Computed values

Task: estimate the PBEsol result for zinc-blende AlP (space group F-43m).
Answer: cell parameter a 5.467 angstrom, density ρ 2.355 g/cm³, ⟨dNN⟩ 2.367 angstrom and closest atom–atom distance 2.367 angstrom
Measurements on it find a = 5.46 Å (300 K) and a density of 2.4 g/cm³ (cubic, 300 K).